Simulation summary

compound	symmetry	case	theory	remark	result
beta-calcium tetraborate	-	Sb<sub>Ca</sub>, 1/4 substitution	DFT (PBEsol)	-	total spin moment per cell 1 μ_B; largest local magnetic moment (spin contribution) 0.267 μ_B
K<sub>2</sub>FeCuC<sub>6</sub>N<sub>6</sub>	P-1	V<sub>K</sub><sup>×</sup>, cell size N<sub>atoms</sub> = 32	DFT (PBEsol)	-	total spin moment per cell 1 μ_B; largest local magnetic moment (spin contribution) 0.502 μ_B
ReOF<sub>2</sub>	-	Mn<sub>Re</sub> in a sheet, 1/8 substitution	optB88-vdW	doubtful: the moment doesn't fit the electron count, so bands are partly filled on this k-mesh	total spin moment per cell 1.333 μ_B; largest local magnetic moment (spin contribution) 2.630 μ_B
LaOH	R-3m	V<sub>H</sub><sup>×</sup>, cell size N<sub>atoms</sub> = 24	r2SCAN+D3(BJ)	-	total spin moment per cell 1 μ_B; largest local magnetic moment (spin contribution) 0.051 μ_B
Rb4HCl2Br	P2/m	neutral Rb vacancy (next to 2 Br, 3 Cl and 1 H), 32-atom cell	r2SCAN meta-GGA	-	total spin moment per cell 1 μ_B
hexagonal magnesium boron nitride	-	Zr<sub>Mg</sub> (3-fold site), 1/18 substitution	DFT-LDA	doubtful	total spin moment per cell 0.001 μ_B
magnesium orthosilicate (Mg<sub>2</sub>SiO<sub>4</sub>)	Cmc2<sub>1</sub>	B<sub>Si</sub>, 1/6 substitution	r2SCAN meta-GGA	-	total spin moment per cell 1 μ_B; largest local magnetic moment (spin contribution) 0.597 μ_B
trigonal selenium	-	Mo<sub>Se</sub>, 5.56% Mo substitution	HSE06 hybrid DFT	-	total spin moment per cell 2 μ_B; largest local magnetic moment (spin contribution) 1.796 μ_B
beta-zinc diphosphide	-	Pd<sub>P</sub> (site 4 of 4), 6.25% Pd substitution	DFT-LDA	doubtful	total spin moment per cell 0.309 μ_B; largest local magnetic moment (spin contribution) 0.073 μ_B
InAl<sub>6</sub>Sb<sub>7</sub>	R3m	V<sub>Sb</sub><sup>×</sup> (site 1 of 7), cell size N<sub>atoms</sub> = 42	DFT-LDA	doubtful	total spin moment per cell 0.313 μ_B; largest local magnetic moment (spin contribution) 0.080 μ_B
wurtzite GaP	P63mc	Nb substituting for Ga, 1 in 18	DFT (PBEsol)	-	total spin moment per cell 1.998 μ_B; largest local magnetic moment (spin contribution) 1.097 μ_B
LiBa2AgP2	P-6m2	Pd substituting for Li, 1 in 4	AM05	doubtful	total spin moment per cell 0.001 μ_B; largest local magnetic moment (spin contribution) 0.000 μ_B